Q: What does r2SCAN+U give for triclinic Mn₁₃Fe₁₁O₃₂ in P-1, #2?
A: The formation energy is -1.9 eV/atom.

Q: What does r2SCAN give for the (01-15) surface of NbW4 in R-3m?
A: The WF is 4.7 eV.

Task: estimate the r2SCAN result for monoclinic Mn₅C₂ in C2/c, #15.
Answer: formation energy 0.0 eV/atom

Q: What does HSE06 give for triclinic Rb₂Li₂GeO₄ in P-1, #2?
A: The calculated energy band gap is 5.4 eV.

Q: What does r2SCAN give for orthorhombic Y₃IrO₇ in Cmcm, #63?
A: The shear modulus G is 70 GPa and the Young modulus is 186 GPa.

Q: What does r2SCAN give for monoclinic Zn₃In₂Te₆ in C2, #5?
A: The calculated energy band gap is 1.2 eV.

Task: estimate the r2SCAN result for tetragonal Al₂SiTe in I-42d, #122 (temperature: 600, carriers: electrons, doping: 19).
Answer: second-best-axis μn at 600 K computed with AMSET 85 cm² V⁻¹ s⁻¹, fraction of electron scattering due to polar phonons in the pure crystal at 600 K 88 %, 1/τ_POP (electrons, pure crystal, 600 K) 46.4 per ps, electron mobility at n = 10¹⁹ cm⁻³ and 600 K (AMSET) 52 cm² V⁻¹ s⁻¹, electrical conductivity at an electron concentration of 10¹⁹ cm⁻³ and 600 K (AMSET) 83 S/cm and maximum n-type power factor along the best axis at 600 K (AMSET) 34.7 μW/(cm K²)

Q: What does r2SCAN give for orthorhombic Hf₃CuN in Cmcm, #63?
A: The bulk elastic modulus is 173 GPa.

Task: estimate the Boltzmann transport at a constant relaxation time (r2SCAN's bands fitted to HSE06's, without spin-orbit coupling) result for rhombohedral Cd₄ZnSe₅ in R3m, #160 (temperature: 600, bands: hse06, doping: 21).
Answer: (S²σ)_max for electron doping (CRTA, τ = 10 fs, T = 600 K) 3.7 μW/(cm K²), (S²σ)_max for electron doping along the highest-PF axis (CRTA, τ = 10 fs, T = 600 K) 3.7 μW/(cm K²), n-type power factor anisotropy at 600 K (best-axis peak over worst-axis value at the same doping) 1.0, Seebeck coefficient at 600 K and a hole concentration of 10²¹ cm⁻³ in the constant relaxation time approximation 106.2 μV K⁻¹, inertial (conductivity) effective mass at 10²¹ holes/cm³ and 600 K 1.15 m_0 and Fermi surface complexity factor at a hole concentration of 10²¹ cm⁻³ and 600 K 2.2

Task: estimate the r2SCAN+rVV10 result for orthorhombic CsLaZnTe₃ in Cmcm, #63.
Answer: shear modulus G 11 GPa and Young modulus 27 GPa

Task: estimate the r2SCAN result for TbAsO4 in I41/amd.
Answer: shear modulus G 59 GPa and Young modulus 156 GPa

Q: What does Boltzmann equation in r2SCAN+rVV10 give for monoclinic HgZn₂Se₃ in Cc, #9?
A: The off-diagonal share of the lattice thermal conductivity at 300 K from r2SCAN Boltzmann transport is 9.87 % and the ⟨Γ/ω⟩ (phonon BTE, r2SCAN, 300 K) is 3.39 %.